compound; symmetry; case; method; remark; result
pair of neutral H and Zn atoms in vacuum; -; energetically lowest electronic state obtained; scalar-relativistic r2SCAN; -; "energy gap between the two lowest electronic configurations found at 0.05 Å 0.19 eV; energy gap between the two lowest electronic configurations found at 0.07 Å 0.20 eV; energy gap between the two lowest electronic configurations found at 0.1 Å 0.19 eV; energy gap between the two lowest electronic configurations found at 0.125 Å 0.21 eV; energy gap between the two lowest electronic configurations found at 0.15 Å 0.24 eV; energy gap between the two lowest electronic configurations found at 0.2 Å 0.33 eV"
amorphous SiO₂ with 4.1 OH/nm²; -; "MoO2Cl2 adsorbed on a full inhibitor layer of 1,2,4-triazole (bound by triazole + OH* → C2H2N3* + H2O; 3.4 per nm²), in-plane cell area 1.45 nm²"; transition-state theory on rev-vdW-DF2//r2SCAN+rVV10; "not checked against measurements; one patch of a glass that a learned potential made; the slab has a lower form; with estimated vibrations"; "Arrhenius activation energy of molecular desorption at 400 °C 0.81 eV; decadic logarithm of the molecular desorption rate constant in s⁻¹ at 250 °C 9.4; decadic logarithm of the molecular desorption rate constant in s⁻¹ at 400 °C 11.2; decadic logarithm of the molecular desorption rate constant in s⁻¹ at 550 °C 12.3"
hexagonal Hf; P6₃/mmc, hexagonal; γ-line for a rigid shift of 1/3[1-100] on the (0001) plane, ε∥ = +2% (biaxial, in-plane, tension positive); RPBE on r2SCAN geometries; not checked against measurements; "γus (normal relaxation only) 458 mJ/m²; generalized stacking fault energy (GSFE) at the end of the slip path, relaxed only normal to the fault plane 315 mJ/m²"
m-ZrO₂; -; nearest-neighbor Cl_O–F_O pair, energetically preferred configuration in each charge state; r²SCAN; not checked against measurements; "charge-state +1 relaxation volume, Fermi level pinned to the valence band edge 3.7 Å3; ΔV_rel (q = +1, EF = EC) 3.8 Å3"
amorphous HfO2 between TiN(001) electrodes; -; model's 3 Hf atoms bonded to seven O and one N in the amorphous HfO2 in a stack; PBEsol on r2SCAN geometries; "atoms' shifts narrowly missed their lab check; one small model of the interface; the stack has a lower, rebuilt form; the shift's zero is unsure by a few tenths of an eV; the frozen core made Hf's shifts 21% too large in test molecules"; "mean hafnium 4f core-level binding-energy shift (initial state) from the average over the amorphous HfO₂ region 3 to 5.5 Å from the metal 0.09 eV; minimum Hf 4f initial-state CLS with respect to the average line position 3–5.5 Å from the metal in a-HfO₂ -0.08 eV; maximum initial-state Hf 4f binding energy minus the mean value in the amorphous HfO₂ layer 3–5.5 Å from the metal 0.38 eV"
clean Cu(111); -; reaction AlH3(NMe3) → AlH3* + NMe3* (AlH3(NMe3) = trihydrido(trimethylamine)aluminium), in-plane cell area 0.88 nm²; r2SCAN+rVV10; the saddle may be that of another motion; "q_Bader of the reacting Cu atom at the transition state 0.05 e; q_Bader of the reacting Al atom at the transition state 2.16 e; q_Bader of the reacting N atom at the transition state -1.05 e"
cubic CoSi; P2₁3, cubic; point defect Cu_Si; RPBE; not checked against measurements; "formation energy relative to the most stable Cu site in the extreme Co-rich limit, where a native defect has zero formation energy 0.00 eV; formation energy relative to the most stable Cu site in the extreme Si-rich limit, where a native defect has zero formation energy 1.84 eV; ΔEf relative to the most stable Cu site (midpoint chemical potentials) 0.12 eV"
the sixth transition state in the aqueous cleavage of the Si-N bond of Si(NH2)2F-NHSiH3 (a cluster model of silicon nitride) by HF with acetic acid; -; "3 further explicit waters, etchant at 1 mol/L, its parts already together, associative path; at this point: Si-N breaks"; ωB97M-V/SMD//B3LYP-D4; -; "Wiberg index of the scissile Si–N bond to the leaving group 0.07; IAO-derived charge of the silicon center 1.94 e; IAO atomic charge on the departing N atom -1.02 e"
one N atom replacing one O atom in amorphous In-Ga-Zn oxide (In:Ga:Zn atomic ratio 2:3:1); -; site: O, original bonds: O–Ga 1.84 Å, O–Ga 1.85 Å, O–In 2.16 Å; HSE06; "a learned potential made the glass; not checked against measurements, and a related check on crystals missed; one site in one model"; trap level Et − Ev (1+/1-) 1.35 eV
F atom in an interstitial site at the Σ11 (113) symmetric tilt grain boundary with tilt axis [1-10] in fluorite NiSi₂; -; 1 solute atom per 0.72 nm²; RPBE; not checked against measurements; Rice-Wang change in work of separation per solute atom, solute left in its as-cleaved position (negative if embrittling) -1.15 eV
amorphous Si₃N₄ film surface with NH₂ and NH site densities of 4.3 and 4.3 nm⁻², respectively; -; "tricarbonyl(trimethylenemethane)ruthenium adsorbed on a full inhibitor layer of 2,2,6,6-tetramethyl-3,5-heptanedione (enol) (bound by Hthd + NH2* → C11H19O2* + NH3; 1.7 per nm²), less one molecule per cell,, cell footprint 1.16 nm², gas pressure set to 10 Pa"; transition-state theory on HSE06-D3(BJ)//r2SCAN+rVV10; "not checked against measurements; one patch of a glass that a learned potential made; the reference layer relaxed to a lower form; the slab has a lower form; with estimated vibrations"; log10 of the equilibrium fractional coverage by the intact molecule at 250 °C, ignoring reactions -6.9
amorphous Al₂O₃ with 7.2 OH/nm²; -; "reaction O-H* + Mo(PhEt)2 → O-Mo(PhEt)(PhEt·H)* (Mo(PhEt)2 = bis(ethylbenzene)molybdenum) at a full inhibitor layer of butylphosphonic acid (bound by BuPO3H2 + OH* → PC4H10O3* + H2O; 5.4 per nm²), less one molecule per cell,, cell footprint 1.11 nm², gas pressure set to 10 Pa"; transition-state theory on rev-vdW-DF2//r2SCAN+rVV10; "not checked against measurements; crowded by its periodic images; from a constrained structure, not a true saddle; one patch of a glass that a learned potential made; the final products' energy is unknown; the reference layer relaxed to a lower form; the slab has a lower form; with estimated vibrations"; "log10 of the site-normalised net rate (s⁻¹) at 150 °C, parallel reactions not considered -98.1; log10 of the site-normalised net rate (s⁻¹) at 250 °C, parallel reactions not considered -79.8; log10 of the site-normalised net rate (s⁻¹) at 350 °C, parallel reactions not considered -67.4"
monoclinic HfO2; P21/c; Co on Hf's site; DD-RSH-CAM; -; "shortest Co–O bond length, q = -2 2.05 Å; displacement of Co from the lattice site in charge state -2 0.08 Å"
gaseous RuMeCl3; -; name: trichloro(methyl)ruthenium; binary-encounter-Bethe (BEB) theory on Hartree-Fock orbitals with an ωB97M-V threshold; "not checked against measurements; Hartree-Fock's electronic state may differ from DFT's; a ground state's spin is unsure"; "total EI cross section (10 eV) 0.167 Å²; total EI cross section (12 eV) 0.699 Å²; total EI cross section (15 eV) 2.18 Å²; total EI cross section (20 eV) 5.99 Å²; total EI cross section (30 eV) 11.2 Å²; total EI cross section (50 eV) 15.7 Å²"
hexagonal PtLuP; P-6m2, hexagonal; cell and coordinates from the r²SCAN meta-GGA; LAK; the lattice has imaginary phonons at 295 K in one or more functionals; "ballistic conductance per unit area across the (0001) plane 0.446 ×10¹⁵ S/m²; ballistic conductance per unit area across the (10-10) plane 0.396 ×10¹⁵ S/m²; ballistic conductance per unit area across the (11-20) plane 0.395 ×10¹⁵ S/m²; ballistic conductance per unit area across the (10-11) plane 0.469 ×10¹⁵ S/m²"
clean amorphous InGaZnO₄ surface; -; etch step CH3Cl(g) → CH3 (on 1 O) + Cl (on 2 Zn) (CH3Cl breaking its C-Cl bond), 1.16 nm² slab cell; r2SCAN+rVV10; "not checked against measurements; one patch of a glass that a learned potential made"; "adsorption energy before reaction (negative if bound) -1.01 eV; energy of reaction, separated reactants to product -2.35 eV"